First-principles data

Task: estimate the PBEsol result for the pyrite-type SnN2(001) surface (film thickness 12.7 Å) (remark: doubtful: the gap is so narrow that the bands may be crossed or inverted).
Answer: theoretical Eg^dir 0.645 eV

Q: What does HSE06 give for the Ag2CuPS4(100) surface (space group I-4) (film thickness 5.5 Å)?
A: The theoretical Eg^dir is 3.043 eV.

Task: estimate the PBEsol+D3(BJ) result for the K4AgCl5(110) surface (space group I4) (film thickness 13.5 Å).
Answer: theoretical Eg^dir 2.933 eV

Task: estimate the N12 result for a 2D slab of In4Se3S (space group Pm) (1-layer-thick film).
Answer: theoretical Eg^dir 1.685 eV

Task: estimate the HSE06 result for the (010) surface of Cd4S3Se (space group C2/m) (7.7 Å film).
Answer: theoretical Eg^dir 1.068 eV

Task: estimate the HSEsol result for a (11-20) film of HgZn2S3 (about 8 Å thick (on the ordered crystal's own axes), with Se for the outermost S).
Answer: theoretical Eg^dir 2.595 eV

Q: What does HSE12s give for Ca2NH (space group Fd-3m)?
A: The theoretical Eg^dir is 2.445 eV.

Task: estimate the HSE06 result for ZnAl4As4Se (space group R3m).
Answer: theoretical Eg^dir 2.442 eV and directionally averaged hole effective mass (harmonic mean) 0.330 m_e

Q: What does HSE06 give for the In2SnTeO8(010) surface (space group Cmmm) (film thickness 7.0 Å)?
A: The theoretical Eg^dir is 3.086 eV.

Task: estimate the PBEsol result for the LiCaAs(001) surface (space group P4/nmm) (film thickness 13.7 Å).
Answer: theoretical Eg^dir 0.859 eV

Q: What does SCAN give for the (110) surface of NaGaO2 (space group I-42d) (3.7 Å film)?
A: The theoretical Eg^dir is 3.615 eV.

Q: What does HSE06 give for the (010) surface of Cd3Zn2Se2Te3 (space group Imm2) (8.7 Å film)?
A: The theoretical Eg^dir is 1.995 eV.